{"compound": "decomposition CH2CH* → CH2* + CH* on CuAl(001) in its η2 phase (Al/Cu-terminated, axes b < c < a)", "method": "harmonic transition-state theory on r2SCAN+rVV10//rev-vdW-DF2", "remark": "the same calculation in rev-vdW-DF2 missed its lab check on barriers", "log10(k1/s⁻¹), forward step, T = 200 °C": -2.3, "log10(k1/s⁻¹), forward step, T = 300 °C": 0.5, "log10(k1/s⁻¹), forward step, T = 400 °C": 2.4, "log10 of the reverse reaction rate per site in s⁻¹ at unit coverages and 300 °C": -1.3}
{"compound": "amorphous-phase GeSe", "system": "reaction Ge-Se + NH3 → Ge-NH2 + H-Se of one molecule with one Ge-Se bond, reacted state of a reactive Ge–Se bond of 2.51 Å, one chosen for a low product, attacked Ge bound to 3 Se, leaving Se bound to 2 Ge, angle 101° to the bond", "method": "r2SCAN+rVV10", "remark": "a learned potential made the glass; other bonds change too; the attacked bond doesn't fully break", "Bader charge on Ge at the site of attack [e]": 0.85, "QTAIM charge of the leaving Se atom [e]": -0.29, "QTAIM charge of the molecule's N atom [e]": -1.33, "net Bader charge on the transferring H [e]": -0.04}
{"compound": "Al(C2H5)3F* → Al(C2H5)3* + F* over the clean Al-terminated D023-ZrAl3(110) surface", "method": "r2SCAN+rVV10//rev-vdW-DF2", "remark": "the same calculation in rev-vdW-DF2 missed its lab check; further bonds break past the saddle", "forward activation barrier from the adsorbed reactant [eV]": 1.05}
{"compound": "zinc-blende boron phosphide", "system": "Nb substitutional on B (NbB)", "method": "r2SCAN with HSE06 band edges", "remark": "a charge may not be stable; unreliable, as a larger cell changes the relaxation energy greatly", "relaxation energy for electron capture in charge state +1 [eV]": 0.44, "average phonon energy ⟨ħω⟩ for electron trapping at a defect of charge +1 [meV]": 25}